Calculated properties

Task: estimate the r2SCAN+U result for monoclinic Sr2FeSbO6 in C2/m.
Answer: m_h* (⊥ bc plane) 0.63 m0, hole effective mass along c 1.3 m0 and m_h* (∥ b) 1.3 m0

Q: What does DFT-r2SCAN give for monoclinic Zn2Ge2As3P in C2?
A: The effective mass of holes at 3° to the a-axis is 0.29 m0, the m_h* (∥ b) is 0.36 m0 and the hole effective mass at 3° from the normal to the ab plane is 0.37 m0.

Q: What does r2SCAN+rVV10 give for trigonal BiMgInBr6 in P-31c?
A: The in-plane (ab) hole effective mass is 1.2 m0 and the hole effective mass along c is 0.56 m0.

Task: estimate the DFT-r2SCAN result for Li2BaP2O7 in C2/c.
Answer: m_h* at 4° from [101] 4.0 m0 and effective mass of holes at 31° to the a-axis 6.6 m0

Q: What does r2SCAN+U give for triclinic NiV2(PO4)3 in P-1?
A: The m_h* at 4° from [101] is 3.8 m0, the m_h* at 20° from [11−1] is 7.0 m0 and the m_h* at 19° from [1−10] is 13 m0.

Task: estimate the r2SCAN+U+rVV10 result for monoclinic RbCoRuCl6 in C2.
Answer: effective mass of holes at 5° to the a-axis 4.9 m0, hole effective mass at 5° from the normal to the ab plane 28 m0 and m_h* (∥ b) 44 m0

Q: What does r2SCAN+U give for Mn3Nb(PO4)4 in P1?
A: The hole effective mass along c is 39 m0.

Task: estimate the DFT-r2SCAN result for rhombohedral BaSc2O(BO3)2 in R32.
Answer: in-plane (ab) hole effective mass 2.4 m0 and hole effective mass along c 39 m0

Task: estimate the r2SCAN+U result for BaCr4Sb2O12 in I4/m.
Answer: in-plane (ab) hole effective mass 7.7 m0

Task: estimate the r2SCAN+rVV10 result for rhombohedral RbTlGa2Br8 in R-3.
Answer: in-plane (ab) hole effective mass 1.6 m0 and hole effective mass along c 5.3 m0

Task: estimate the r2SCAN+rVV10 result for monoclinic K2NbBr6 in P21/c.
Answer: m_h* (∥ b) 2.7 m0, hole effective mass at 5° from the normal to the bc plane 3.2 m0 and effective hole mass along a direction tilted 5° from the c axis 5.7 m0

Task: estimate the r2SCAN+U+rVV10 result for monoclinic PbHgMn2Cl8 in P2/m.
Answer: m_h* at 4° from [10−1] 1.3 m0, m_h* (∥ b) 2.9 m0 and m_h* at 7° from [101] 5.1 m0